- Ba2PI (R-3m): HSE calculated min. direct gap 2.01 eV, calculated density 4.41 g/cm^3, decomposition energy (negative if stable) -88 meV/atom [observed: density = 4.48 g/cm³ (anti-α-NaFeO2 type)]
- CaBi2IBr3 (P21/m): HSE calculated min. direct gap 1.70 eV
- francium barium fluoride FrBaF3 (Pnma): HSE calculated min. direct gap 7.28 eV, calculated Eg (with SOC) 7.12 eV, calculated density 5.41 g/cm^3, decomposition energy (negative if stable) 31 meV/atom
- α-MoCl3: HSE06+D3 calculated min. direct gap 3.19 eV, calculated density 3.66 g/cm^3 [observed: density = 3.74 g/cm³ (α)]
- Ca2LaSbO6 (P21/c): HSE calculated min. direct gap 5.77 eV
- lanthanum oxide La2O3 (Pnma): HSE calculated min. direct gap 3.80 eV [observed: La2O3 (C-form, Ia-3): optical gap = 5.6 eV (film, onset of strong absorption, UV absorption edge)]
- cesium tin telluride Cs4SnTe3 (R3m): r2SCAN+rVV10 calculated min. direct gap 1.70 eV
- potassium scandium vanadium oxide KScV3O5 (Pm): HSE calculated min. direct gap 2.63 eV, calculated density 4.62 g/cm^3